DFT results

We ran WC on Nb2IrCu [P4/mmm] and found that its calculated band gap is 0.00 eV.

We ran r²SCAN on BeAg₂SnTe₄ [I-42m, no. 121] (+1.5% shear deformation between [100] and [001]) (remark: without LO-TO splitting) and found that its maximum zone-center phonon frequency (no LO-TO splitting) is 442 1/cm.